Simulation summary

PET-OMat-S (machine-learned potential) gives ZnCN2 (zinc carbodiimide) in #194 a lowest optical phonon at the zone centre (negative if imaginary) of 47.23 cm⁻¹.
SG4 gives AgCuPdSn in #47 a lowest optical phonon at the zone centre (negative if imaginary) of 67.94 cm⁻¹.
PET-OMat-S (machine-learned potential) gives Sn2HgBi2 in #139 a lowest optical phonon at the zone centre (negative if imaginary) of 18.42 cm⁻¹.
GGA-PBEsol predicts that ordered Ga0.8Al0.2Sb in #8 (remark: doubtful: it relaxed to a cell whose proportions differ from the given one's by over 8%) has a lowest optical phonon at the zone centre (negative if imaginary) of 30.71 cm⁻¹.
HSE predicts that CaInZnSi2 in #119 has a lowest optical phonon at the zone centre (negative if imaginary) of 74.50 cm⁻¹.
MACE-MPA-0 (machine-learned potential) gives ScTaFeGe2 in C2/m a lowest optical phonon at the zone centre (negative if imaginary) of 43.62 cm⁻¹.
PET-OMat-S (machine-learned potential) gives Nb4Sn4BiSb3 in #107 a lowest optical phonon at the zone centre (negative if imaginary) of 59.88 cm⁻¹.
GGA-PBEsol gives AgPS3 in #71 (remark: doubtful: it relaxed to a cell whose proportions differ from the given one's by over 8%) a lowest optical phonon at the zone centre (negative if imaginary) of -120.7 cm⁻¹, a mean electronic relative permittivity of 6.036, an onset of strong absorption (10 per μm) of 2.294 eV, a reflectance at 589 nm of 24.54 %, a refractive index at 589 nm of 2.924 and an extinction coefficient at 589 nm of 0.322.